Computed values

Formula & Space group & Case & Method & Remark & Result \\
\hline
Ga2AsN & Cm & - & r²SCAN & - & highest zone-centre vibration of the computed cell 598.9 cm⁻¹; energy of mixing from GaN and GaAs in the P63mc structure 202.3 meV/atom \\
MoSi2C3 & P63mc & - & optB88-vdW & - & density of states within about 0.4 eV of the Fermi level 0.326 states/eV per atom \\
Lu2ZrRh & P4/mmm & - & r²SCAN & doubtful & lowest optical phonon at the zone centre (negative if imaginary) 69.84 cm⁻¹ \\
trigonal CsScS$_2$ & P-3m1, No. 164 & - & PET-OMat-S+D3(BJ) (machine-learned potential) & - & elastic constant C44 24.28 GPa; Poisson's ratio (Hill average) 0.258; longitudinal speed of sound in a polycrystal 4.680 km/s; transverse speed of sound in a polycrystal 2.674 km/s; elastic Debye temperature 301.1 K \\
trigonal Hg$_6$S$_3$Se$_2$Te & P3m1, No. 156 & at the lattice parameters of Cd$_6$S$_3$Se$_2$Te & MACE-MPA-0 (machine-learned potential) & without LO-TO splitting & highest zone-center phonon 248 cm⁻¹ \\
KNa2POS3 & Cm & +3% biaxial strain in the (001) plane & PBEsol & - & energy relative to the unstrained cell 3.599 meV/atom; mean in-plane stress, positive in tension 0.747 GPa \\
MgZn4Se5 & I-4 & - & MACE-MPA-0 (machine-learned potential) & - & volume 24.4 Å³ per atom \\
trigonal GeBi$_4$Te$_7$ & P-3m1, No. 164 & - & rVV10 & - & volume 34.8 Å³ per atom \\